crystal; symmetry; case; functional; remark; result; experiment
monoclinic NbV2Ga2; C2/m; -; HSE03; -; DOS within ~0.2 eV of EF 0.421 states/eV per atom; -
cubic SrTiO3; Pm-3m; substitutional arsenic impurity at the titanium site, substitution level 1/8; AM05; doubtful: the cell's symmetry or starting geometry may have kept it from a lower structure; "computed widest gap in the density of states around EF 2.017 eV; computed gap between the highest occupied and lowest unoccupied levels 0.000 eV"; undoped SrTiO3 (Pm-3m): band gap = 3.2 eV (298 K)